Simulation summary

1. an O vacancy with Mg in place of Hf beside it near the interface of amorphous HfO2 on amorphous SiO2, 1.2 Å into the amorphous HfO2 from interface 1: TASK (remark: one site in one model; shallow levels aren't counted; a nearby site is lower; a lower state of another sort isn't counted) stable charge state at the VBM of amorphous HfO2 0.00 e, defect charge state with the Fermi level at the conduction band edge of amorphous HfO2 -2 e